First-principles data

compound & space group & case & theory & result \\
\hline
AlN & P63mc & ordered alloy with Mg on 1 of 8 Al sites, wurtzite structure, neutral Al7MgN8 cell of symmetry P3m1, in shear on (10-10) along [-12-10], other stresses relaxed & RPBE & true shear stress (at 1.4% shear strain) 1.04 GPa; true shear stress (at 3.5% shear strain) 2.73 GPa; true shear stress (at 7% shear strain) 5.78 GPa; true shear stress (at 10.5% shear strain) 8.67 GPa; true shear stress (at 14% shear strain) 11.0 GPa; true shear stress (at 17.5% shear strain) 12.7 GPa \\
silicon (Si) & #227 & periodically ordered alloy containing 1 Ge_Si per 16 Si lattice sites, charge-neutral Si15Ge cell with F-43m symmetry, sheared on the (111) plane in the [11-2] direction, remaining stresses relaxed to zero & DFT-r2SCAN & true shear stress (at 21% shear strain) 8.05 GPa; true shear stress (at 24.5% shear strain) 8.48 GPa; true shear stress (at 28% shear strain) 8.83 GPa; true shear stress (at 31.5% shear strain) 9.05 GPa; true shear stress (at 33.2% shear strain) 9.07 GPa; true shear stress (at 34.1% shear strain) 9.04 GPa \\